| formula | space group | case | method | remark | result |
|---|---|---|---|---|---|
| tetragonal Ca3Ga2O6 | I4/mmm, #139 | substitutional N on the O site (2-fold site), 16.7% N doping | PBEsol | - | net spin moment of the cell 1 μB; largest spin moment on one atom 0.600 μB |
| PdFeCl4 | I-4 | Cr substituting for Fe, 1 in 4 | TM | - | net spin moment of the cell 15.91 μB; largest spin moment on one atom 3.473 μB |
| rhombohedral CdAl2SnO6 | R3, #146 | substitutional Na on the Cd site, sublattice concentration 1/7 | r2SCANh | doubtful | net spin moment of the cell 1 μB |
| Mg2CdZn2S5 | I-4m2 | Sb substituting for S (next to 2 Cd and 2 Mg), 1 in 25 | r2SCAN | - | net spin moment of the cell 1 μB; largest spin moment on one atom 0.312 μB |
| rhombohedral MgY2GeO6 | R-3, #148 | neutral Ge vacancy, 40-site supercell | PBEsol | - | net spin moment of the cell 4 μB; largest spin moment on one atom 0.410 μB |
| tetragonal perovskite strontium hafnate | - | substitutional Lu on the Hf site, sublattice concentration 1/6 | PBEsol | doubtful: the moment doesn't fit the electron count, so bands are partly filled on this k-mesh | net spin moment of the cell 0.711 μB; largest spin moment on one atom 0.126 μB |
| tetragonal SnGe2N4 | I-42d, #122 | neutral N vacancy, 28-site supercell | MS1 | - | net spin moment of the cell 1 μB; largest spin moment on one atom 0.192 μB |
| monoclinic ScIn2AlO6 | C2/m, #12 | substitutional As on the O site (3-fold site), sublattice concentration 1/24 | PBEsol | - | net spin moment of the cell 1 μB; largest spin moment on one atom 0.294 μB |
| Sr-åkermanite (Sr2MgSi2O7) | P-421m | Au substituting for Mg, 1 in 4 | r2SCAN+D3(BJ)-ATM | - | net spin moment of the cell 1 μB; largest spin moment on one atom 0.326 μB |
| Zr2VTe6 | - | neutral Te vacancy (next to 3 Zr) in a sheet, 27-atom cell | r2SCAN | doubtful | net spin moment of the cell 6.094 μB |
| KCd2F5 | Immm | O substituting for F (3-fold site), 1 in 20 | r2SCAN | - | net spin moment of the cell 1 μB; largest spin moment on one atom 0.868 μB |
| triclinic RbCrCl3 | P-1, #2 | neutral Cl self-interstitial, 30-site supercell | WC | not the ground state | net spin moment of the cell 23 μB; largest spin moment on one atom 3.826 μB |
| Ca2Bi2Se5 | P-3m1 | Mg substituting for Bi, 1 in 8 | HSE06+D3(BJ) | doubtful | net spin moment of the cell 0.500 μB; largest spin moment on one atom 0.058 μB |
| orthorhombic LaGaOSe2 | Pca2_1, #29 | substitutional Ge on the Ga site, sublattice concentration 1/8 | r2SCAN+D3(BJ) | - | net spin moment of the cell 1 μB; largest spin moment on one atom 0.172 μB |
| Sr2HfSnO6 | P21/c | Nb substituting for Hf, 1 in 4 | r2SCAN+rVV10 | - | net spin moment of the cell 1 μB; largest spin moment on one atom 0.539 μB |
| 2H-MoSe2 | P63/mmc | Y substituting for Mo, 1 in 8 | r2SCAN+D3(BJ)-ATM | doubtful: the moment doesn't fit the electron count, so bands are partly filled on this k-mesh | net spin moment of the cell 2.875 μB; largest spin moment on one atom 0.633 μB |
| tetragonal MgAl2Se4 | I-42m, #121 | substitutional As on the Se site, sublattice concentration 1/20 | LDA | - | net spin moment of the cell 0.998 μB; largest spin moment on one atom 0.289 μB |
| hexagonal InGaO3 | - | substitutional Re on the Ga site, 12.5% Re doping | revM06 | doubtful | net spin moment of the cell 4 μB; largest spin moment on one atom 3.569 μB |
| tetragonal Sr2MnAsO6 | I4/m, #87 | neutral O vacancy (site 1 of 2), 40-site supercell | r2SCAN | - | net spin moment of the cell 18 μB; largest spin moment on one atom 3.871 μB |
| rhombohedral MgLa2GeO6 | R-3, #148 | substitutional Sb on the Mg site, sublattice concentration 1/7 | PBEsol | - | net spin moment of the cell 1 μB; largest spin moment on one atom 0.138 μB |
| orthorhombic TaVO5 | Pnma, #62 | substitutional Ag on the vanadium site, sublattice concentration 1/4 | PBEsol | - | net spin moment of the cell 2 μB; largest spin moment on one atom 0.432 μB |
| hexagonal MoVSe2Te2 | P-6m2, #187 | substitutional Ga on the vanadium site, sublattice concentration 1/4 | rev-vdW-DF2 | doubtful | net spin moment of the cell 3.502 μB |
| cubic Nb3Rh | Pm-3n, #223 | substitutional Mn on the Nb site, sublattice concentration 1/24 | PBEsol | doubtful | net spin moment of the cell 1.989 μB |
| tetragonal Li4NpO5 | I4/m, #87 | neutral Li self-interstitial, 30-site supercell | r2SCAN | - | net spin moment of the cell 4 μB; largest spin moment on one atom 1.734 μB |